PbPt(SO4)2 [C2/m] was studied in r²SCAN, where its r²SCAN bandgap excluding SOC equals 2.22 eV.

C10H12N2OS2 [P-1, #2] was studied in r²SCAN, where its r²SCAN bandgap excluding SOC equals 2.43 eV.

Within r²SCAN, SrCaSn [P4/nmm, #129] is found to have a r²SCAN bandgap excluding SOC of 0.45 eV.

Cu6TaVS8 [P-4m2, #115] was studied in r²SCAN, where its r²SCAN bandgap excluding SOC equals 1.30 eV.

Within r²SCAN, SbTeBr [P3m1, #156] is found to have a r²SCAN bandgap excluding SOC of 1.01 eV.

Within r²SCAN, C10H6N8 [P2_1/c, #14] is found to have a r²SCAN bandgap excluding SOC of 1.37 eV.

Within r²SCAN, C15H13ClN4O2 [P-1, #2] is found to have a r²SCAN bandgap excluding SOC of 2.71 eV.

Within r²SCAN, ordered CuIn0.5Al0.5SeS [C2, #5] is found to have a r²SCAN bandgap excluding SOC of 0.93 eV.